Simulation summary

| Compound | System | Method | Remark | Result |
|---|---|---|---|---|
| previously adsorbate-free noncrystalline InGaZnO₄ surface carrying 5.2 hydrogen adatoms per square nanometer | reaction H(g) → H(surface), surface unit cell of 1.16 nm² | rev-vdW-DF2//r2SCAN+rVV10 | not checked against measurements; a rebuilt layer, which a real surface needn't reach; one patch of a glass that a learned potential made | ΔE_r averaged over coverage from 0 to this value -3.01 eV |
| gaseous ReF5⁻ | anion of: rhenium pentafluoride | ωB97M-V//ωB97X-D3(BJ) | - | spin multiplicity of the ground state 4 |
| Si(100)-(2×1), with one H on each dimer atom | etch step (*Si)2(*SiH)SiH + CF2(g) → (*Si)2SiH-CF2-*SiH (CF2 inserting into the Si-Si dimer bond), 1.18 nm² cell | transition-state theory on HSE06-D3(BJ)//r2SCAN+rVV10 with a ωB97M-V cluster correction | r2SCAN+rVV10 missed its lab check on barriers | log10 of the rate per vacant site in s⁻¹ for barrier crossing from the gas phase, 1 Torr and 25 °C -11.7; log10 of the rate per vacant site in s⁻¹ for barrier crossing from the gas phase, 1 Torr and 250 °C -6.1; log10 of the rate per vacant site in s⁻¹ for barrier crossing from the gas phase, 1 Torr and 600 °C -2.9; log10 of the rate constant (s⁻¹) from the adsorbed state at 25 °C -3.5 |
| wurtzite-type AlN with antimony substituted on 8.33% of the cation sites | fully relaxed, single Al₄₄Sb₄N₄₈ SQS | r2SCAN+rVV10 | this method missed its lab check | piezoelectric coupling coefficient k_t^2 1.7 % |